tetragonal FePdP [No. 129]; rVV10; volume: 13.2 Å³/atom
cubic Ta3NbFe4Co4Ga4 [No. 215], at 2 GPa; GGA-PBEsol; volume: 12.5 Å³/atom
Cu2HgSiSeS2Te [Cm], +3% uniaxial strain along [001]; GGA-PBEsol; volume: 21.8 Å³/atom
CdSnP2 chalcopyrite, (100) plane strained biaxially by +1%; r²SCAN; volume: 25.7 Å³/atom
Hf3In5 [Pmmm]; r²SCAN; volume: 21.7 Å³/atom
monoclinic Cd2Sn3O8 [No. 12]; PET-OMat-S (machine-learned potential); volume: 14.3 Å³/atom
CsMgBiBr6 [P-31c]; PET-MAD-S 1.6 (machine-learned potential); volume: 40.4 Å³/atom
monoclinic MgMn3SeSTe2 [No. 8]; GGA-PBEsol; volume: 26.9 Å³/atom